We ran r²SCAN+U on F₉O₃Ti₄ (C2) and found that its formation energy from the elements is -3.5 eV per atom.

We ran r²SCAN on BaMg₃N₄Ti (Cm) and found that its formation energy from the elements is -1.2 eV per atom.